DFT results

- CaAu5Pb2 (Immm): DFT-PBEsol electronic density of states near the Fermi level (within about 0.2 eV) 0.325 states/eV per atom, Hill shear modulus 14.84 GPa, isotropic Young's modulus in the Voigt–Reuss–Hill (VRH) scheme 41.69 GPa, Voigt-Reuss-Hill Poisson ratio ν_VRH 0.404, longitudinal sound speed in the polycrystalline material 2.643 km/s, shear sound speed (polycrystalline) 1.059 km/s